VHgO3 (#12) by r2SCAN+rVV10 => static dielectric constant 16.0
3R-AlAgO2 by a calculation of effective masses (r2SCAN on HSE06's structure, without spin-orbit coupling) => mean hole mass in r2SCAN 1.37 mₑ, density-of-states mass of the electrons 0.65 mₑ, electron mass in the lightest direction 0.27 mₑ, electron mass in the heaviest direction 1.05 mₑ, electrons' distance to the next band at their edge 4.94 eV, density-of-states mass of the holes 9.58 mₑ
Sn2K2Ge2O7 (#164) by r2SCAN with independent particles and HSE06's gap, at long wavelengths => long-wave birefringence by independent particles 0.103, long-wave refractive index by independent particles 1.90
IrRa2H4 (#139) by r2SCAN => net magnetic moment 0.00 μB per atom
NaSn2 (P6/mmm) by PBEsol with the coupling to phonons => Sommerfeld coefficient γ 4.42 mJ/(mol K²)
WMgO4 (#13) by r2SCAN+rVV10 => density 6.25 g/cm³, energy above competing phases 65 meV/atom, cohesive energy 6.23 eV/atom [lab value: density = 6.89 g/cm³]
SrLiP (#194) by r2SCAN, of the electrons alone, at long wavelengths => birefringence 0.240, refractive index 2.641
ScTeCl (#131) by r2SCAN+rVV10 => formation energy -1.87 eV per atom